{"formula": "In₂Ga₃AlN₆", "sg": "Cm, No. 8", "case": "-1.2% biaxial strain in the (100) plane", "xc": "MACE-MPA-0+D3(BJ) (machine-learned potential)", "volume per atom [Å3/atom]": 12}
{"formula": "PtCo3Sn2Si2", "sg": "Pm", "xc": "PET-OMat-S (machine-learned potential)", "bulk modulus K [GPa]": 134}
{"formula": "CuGaSiO4", "sg": "Cc", "xc": "SevenNet-l3i5 (machine-learned potential)", "remark": "doubtful: it relaxed to a cell whose proportions differ from the given one's by over 8%", "volume per atom [Å3/atom]": 12}
{"formula": "Mg3ZnO4", "sg": "P3m1", "case": "-3% biaxial strain in the (11-20) plane", "xc": "PBE+D4", "harmonic mean of the directional hole effective masses [m₀]": 1.115}
{"formula": "Ag₂CuAl", "sg": "P4/mmm, No. 123", "case": "at 8 GPa", "xc": "DFT-PBEsol", "relative change in volume ΔV/V0 [%]": -5.281}
{"formula": "In₂Ga₃AlP₆", "sg": "P3m1, No. 156", "xc": "PBE0@PBE", "theoretical electronic band gap [eV]": 2.3}
{"formula": "GeSn", "sg": "Fm3̄m, No. 225", "xc": "DFT (r2SCAN)", "bulk modulus K [GPa]": 65}
{"formula": "CsSr₂AsI₂", "sg": "P6̄m2, No. 187", "xc": "DFT-PBE", "remark": "without LO-TO splitting", "highest optical phonon frequency at Γ [cm-1]": 168}
{"formula": "Ga₇P₅As₂", "sg": "R3m, No. 160", "xc": "DFT-PBE", "volume per atom [Å3/atom]": 22}
{"formula": "HgMgSeTe", "sg": "Pmm2", "case": "on the lattice of HgCdSeTe", "xc": "PET-OMAD-S (machine-learned potential)", "lowest optical phonon frequency at Γ (imaginary shown as negative) [cm-1]": 25.18}
{"formula": "cubic lead(II) zirconate", "xc": "PET-OMAD-S (machine-learned potential)", "polycrystalline P-wave velocity [km/s]": 5.672, "isotropic aggregate VS [km/s]": 3.064, "θD from elastic constants [K]": 420.6}
{"formula": "HfMoCN", "sg": "P3m1", "case": "+2.25% shear strain between [11-20] and [0001]", "xc": "DFT-PBE", "average DOS within approximately ±0.2 eV of the Fermi level [states/eV per atom]": 0.371, "mean Fermi velocity ⟨vF⟩ [10⁵ m/s]": 3.827, "strain energy per atom [meV atom⁻¹]": 2.055, "shear stress σs [GPa]": 2.683}